{"compound": "tetragonal RbKCaH4 (100) surface", "space_group": "I4mm, No. 107", "system": "8.8 Å film", "method": "HSE12s", "computed energy band gap [eV]": 4.01}
{"compound": "trigonal Cd2HgSSe2 (11-20) surface", "space_group": "P3m1, No. 156", "system": "8.5 Å film", "method": "vdW-DF-cx", "computed energy band gap [eV]": 1.09}
{"compound": "Co2Se3", "space_group": "R-3c", "method": "HSE06", "computed energy band gap [eV]": 0.00}
{"compound": "monoclinic Pb4SnSSe4 (110) surface", "space_group": "C2/m, No. 12", "system": "8.1 Å film", "method": "HSE06", "computed energy band gap [eV]": 1.55}
{"compound": "BaGaAl", "space_group": "P-6m2", "method": "r²SCAN", "computed energy band gap [eV]": 0.00}
{"compound": "trigonal Cs2SrMnBr6", "space_group": "P-3m1, No. 164", "method": "HSE06", "computed energy band gap [eV]": 4.50}
{"compound": "Mn2Fe3Al4", "space_group": "P-3m1", "system": "(10-10) surface, 10.6 Å film", "method": "PBEsol", "computed energy band gap [eV]": 0.00}
{"compound": "tetragonal YIr2GaSi (100) surface", "space_group": "P4/nmm, No. 129", "system": "10.2 Å film", "method": "HSE12s", "computed energy band gap [eV]": 0.00}
{"compound": "Ir4Ni", "space_group": "I4/m", "system": "(100) surface, 6.0 Å film", "method": "HSE06", "computed energy band gap [eV]": 0.00}
{"compound": "tetragonal MgRh4Zn2Ge", "space_group": "P4/mmm, No. 123", "method": "PBEsol", "computed energy band gap [eV]": 0.00}
{"compound": "Ni3GeSi2", "system": "(001) film, about 8 Å thick ({101} on the underlying tetragonal axes), with Pt for the outermost Ni", "method": "HSE12s", "computed energy band gap [eV]": 0.00}
{"compound": "NiTa2F12", "space_group": "P-1", "method": "HSE03", "computed energy band gap [eV]": 6.01}